Cs3FrBr4 (space group Cmmm), ε_biax = -2.25% in the (010) plane, all other strains zero; DFT (PBEsol); calculated direct gap E_g,dir: 4.244 eV
Al2Au2SeS3 (space group P1); r2SCAN meta-GGA; formation energy per atom: -0.76 eV per atom